Computed values

PBEsol run on Al5P3Sb2 (R3m), -1.5% biaxial strain in the (10-10) plane finished: volume = 23 Å³/atom
N12-SX run on TeSeO6 (R-3, no. 148) finished: calculated band gap = 2.6 eV
r²SCAN run on InZn4Al2 (C2/m) finished: volume = 17 Å³/atom
r²SCAN run on W2IrCo (I4/mmm) finished: volume = 14 Å³/atom